Simulation summary

According to r2SCAN, Co in place of Sc at the Σ11 (113)[1$\bar{1}$0] symmetric tilt boundary of an L1_2 Al$_{3}$Sc bicrystal (solute on the Sc site 1.5 Å away from the interface plane, boundary area of 1.11 nm² per solute atom) (remark: not checked against measurements) has a segregation energy from a substitutional site in bulk Al3Sc (negative if bound) of -1.11 eV.
At the DD-r2SCAN level, an As vacancy in cubic aluminium arsenide (total magnetization (μB): 0 for q = +1, 1 for q = 0) (remark: one charge is never the lowest (negative U)) shows a transition level above valence band (+1/0) of 1.48 eV and a transition level below conduction band (+1/0) of 0.87 eV.
At the r2SCAN level, a Zn atom (bonded to 4 O; 3.58 Å from the defect) at an O vacancy holding one H (charge -1; as H on metal; the missing O was bonded to 1 Ga and 2 Zn; nearest metals Zn at 1.3 Å, Zn at 2.0 Å, Ga at 2.7 Å, Ga at 3.2 Å and Ga at 3.4 Å) in amorphous ternary oxide containing gallium and zinc in a mole ratio of 1 to 2 (remark: not checked against measurements; a learned potential made the glass; metals trap two of the electrons, and in HSE06 such forms are almost never as stable as charge +1; without the cell's charged background, about 0.2 eV higher per unit of positive charge; with the core hole its sign may differ) shows an initial-state Zn 1s binding-energy shift (relative to its element's mean in the defect-free film) of -0.01 eV and an initial-state Zn 1s binding-energy shift (relative to the same atom without the defect) of -0.10 eV.
According to HSE06 on r2SCAN+rVV10 geometries, a free-standing (101) film of 8 cation layers cut from polar orthorhombic (Pca21) Hf0.5Zr0.5O2 (polar axis c, Hf and Zr in alternate planes, with 1 × (OH⁻ added on the positive face and H⁺ added on the negative face) per 37 Å² cell) (remark: not checked against measurements; the bare film is only metastable; sensitive to the arrangement of H) has a change in ionisation energy from the bare film (from the bulk band edge, mean of both faces) of -0.48 eV.